Crystal & Symmetry & System & Functional & Remark & Result \\
\hline
Al5CoRh2W2 & #1 & P1-type ordering & PET-OMat-S (machine-learned potential) & - & compression modulus 170 GPa \\
CoP2Rh4Sr & #71 & - & PBEsol+DMFT & - & largest long-lived d-shell local moment in the paramagnetic state 0.455 μ_B; max. d-shell μ_inst 1.466 μ_B; m*/m_band 1.368 \\
BiMg2O6Y & #146 & - & DFT-r2SCAN & - & electron effective mass 0.54 m₀ \\
Cd5Mg2S5Se2 & #160 & - & DFT-HSE06 & doubtful: it includes the strain energy of another functional's geometry & formation enthalpy -0.9 eV per atom \\
Fe3Co3Ni & I4mm & +2.4% biaxial strain in the (110) plane, other dimensions held & DFT-r2SCAN & - & degree of spin polarisation around EF -61.73 %; maximum spin magnetic moment on a single atom 2.969 μ_B; E_strain 15.21 meV atom⁻¹; average in-plane stress (tensile positive) 8.584 GPa \\
Ge2PbSi5 & #25 & +2.4% uniaxial strain parallel to [001] & DFT-r2SCAN & - & E_strain 4.096 meV atom⁻¹; axial stress under uniaxial loading (tensile positive) 2.453 GPa \\
KO2Ta & #194 & - & DFT-PBEsol & - & compression modulus 160 GPa \\
Al6MoW & #12 & - & DFT-PBEsol & - & theoretical density 6.137 g/cm^3; average nearest-neighbor distance 2.693 Å; unit-cell parameter a 9.036 Å; b 3.956 Å; unit-cell parameter c 7.311 Å; conventional unit cell angle β 113.9 ° \\